Q: What does HSE06 on r2SCAN geometries give for an O atom (neighbours Zn at 1.99 Å (which has 4 O), In at 2.07 Å (6 O), In at 2.11 Å (6 O), In at 2.61 Å (5 O); 2.44 Å from the defect) at interstitial H (charge -1; as H on metal; nearest metals In at 1.8 Å, In at 1.9 Å, Zn at 3.0 Å, In at 3.2 Å and Ga at 3.2 Å) in amorphous mixed oxide of indium, gallium and zinc in the atomic proportions 3:2:1 (remark: such values missed their lab check; a learned potential made the glass; usually not the lowest form at this charge; includes a lasting rearrangement of the glass)?
A: The electric quadrupole coupling constant C_Q of the O-17 nucleus is -3.77 MHz and the quadrupole asymmetry parameter η is 0.75.

Task: estimate the ωB97M-V//ωB97X-D3(BJ) result for the protolytic elimination of CH₄ from SiI(CH₃)₃ + HI to form SiI₂(CH₃)₂ in the gas phase.
Answer: ΔH_r(T = 298 K) -78.4 kJ/mol, Gibbs free energy change for the reaction at 100 °C and 1 bar -76.4 kJ/mol, Gibbs free energy change for the reaction at 200 °C and 1 bar -75.4 kJ/mol, Gibbs free energy change for the reaction at 300 °C and 1 bar -74.2 kJ/mol and Gibbs free energy change for the reaction at 400 °C and 1 bar -72.7 kJ/mol

Q: What does HSE06 give for a nearest-neighbor F_O–Zr_Hf pair in ferroelectric orthorhombic HfO₂ (lowest-energy structure taken separately for each charge) (remark: the supercell may bias an open shell's anisotropy; not checked against measurements)?
A: The ΔE^f (q = 0, hydrostatic, ΔV/V_0 = -1.5%) is 73 meV, the ΔE^f (q = 0, hydrostatic, ΔV/V_0 = +1.5%) is -70 meV, the strain-induced shift in formation energy under -2% in-plane biaxial strain on (001), charge state q = 0 is 76 meV, the strain-induced shift in formation energy under +2% in-plane biaxial strain on (001), charge state q = 0 is -86 meV, the change in defect formation energy at -1% strain under uniaxial stress along [100], charge state 0 is -4 meV and the change in defect formation energy at +1% strain under uniaxial stress along [100], charge state 0 is 3 meV.

Q: What does RPBE on r2SCAN geometries give for vacancy-mediated migration of Sn in CZr in Fm3̄m (substitutional on the Zr site, paired with V_Zr) (remark: the same calculation in r2SCAN missed its lab check; a lower path may be missing)?
A: The diffusion activation energy at constant vacancy concentration is 3.04 eV.

Q: What does optB88-vdW//rev-vdW-DF2 give for the reaction Ni(tmeda)Cl2* + Al* → Ni(tmeda)Cl* + AlCl* on Al-terminated NiAl(100) (tmeda: tetramethylethylenediamine) (remark: this method puts whole depositions too far uphill)?
A: The reaction energy relative to isolated adsorbed species, without coadsorbate interactions is -0.02 eV.

Task: estimate the LAK on r2SCAN geometries result for an O atom (bonded to 2 Ga and 1 Zn; 3.35 Å from the defect) at an O vacancy (charge 0; the missing O was bonded to 2 Ga and 1 Zn; nearest metals Zn at 1.6 Å, Ga at 1.7 Å, Ga at 2.4 Å, Ga at 3.1 Å and Ga at 3.2 Å) in gallium zinc oxide (amorphous, 2 Ga per 1 Zn) (remark: such values missed their lab check; a learned potential made the glass; the sign means little, as η is near 1).
Answer: electric quadrupole coupling constant C_Q of the O-17 nucleus 4.87 MHz

Q: What does PBEsol give for the band of the bend of OH bonded to Si (mixed with the Si-O stretch of OH bonded to Si; 2 modes per cell) at the reacting site before the step O-SiMe3* + GaMe3 → O-GaMe2* + SiMe4 (earlier: SiMe3(NMe2) binds at O-H and loses NMe2 as HNMe2) on α-cristobalite SiO₂(101) with a single-silanol density of 4.9 nm⁻² (simulation cell of 1.6 nm²) (remark: not checked against measurements)?
A: The out-of-plane IR intensity per cell is 200 km/mol.

Task: estimate the DD-r2SCAN result for a nearest-neighbor Be_Si–Mg_Si pair in 4H-CSi in P6₃mc (hh configuration (hexagonal Si site + hexagonal Si site), total magnetic moment 2 μB for q = 0 and 1 μB for q = -1, metastable configuration for q = -1) (remark: the spin is unsure).
Answer: charge-state transition level (0/1-) referenced to the VBM 0.86 eV and charge-state transition level (0/1-) under the CBM 2.65 eV